According to r2SCAN+rVV10, TaNb4MoSn2 (P-4m2) has a crystallographic density Dx of 10.18 g/cm³, an energy of cohesion of 6.27 eV atom⁻¹ and a DOS at the Fermi level of 1.05 per eV per atom. According to HSE06, CdK4Lu6O12 (P2/m) has a crystallographic density Dx of 7.19 g/cm³ and a signed distance to the hull of all other phases (positive above) of 46 meV atom⁻¹. At the r2SCAN level, AlPt2Sc (Pnma) shows a crystallographic density Dx of 12.07 g/cm³, a signed distance to the hull of all other phases (positive above) of 66 meV atom⁻¹, an energy of cohesion of 5.94 eV atom⁻¹ and a DOS at the Fermi level of 0.38 per eV per atom. According to r2SCAN, B4MoTi2 (Pmm2) has a crystallographic density Dx of 5.86 g/cm³, a signed distance to the hull of all other phases (positive above) of 10 meV atom⁻¹, an energy of cohesion of 6.64 eV atom⁻¹ and a DOS at the Fermi level of 0.14 per eV per atom. At the r2SCAN+rVV10 level, I6MgTi2 (R-3m) shows a crystallographic density Dx of 4.85 g/cm³, a signed distance to the hull of all other phases (positive above) of 1 meV atom⁻¹ and an energy of cohesion of 3.28 eV atom⁻¹. According to r2SCAN+U, CrCO3 (C2/c) has a crystallographic density Dx of 3.62 g/cm³ and a signed distance to the hull of all other phases (positive above) of 148 meV atom⁻¹. At the r2SCAN+rVV10 level, baddeleyite-type scandium oxide fluoride shows a crystallographic density Dx of 3.90 g/cm³ and an energy of cohesion of 6.78 eV atom⁻¹. At the r2SCAN+U level, CoO (cobaltous oxide) (P63/mmc) shows a crystallographic density Dx of 6.42 g/cm³ and a signed distance to the hull of all other phases (positive above) of 28 meV atom⁻¹. Measurements on CoO (cubic, Fm-3m) find a density of 6.43 g/cm³.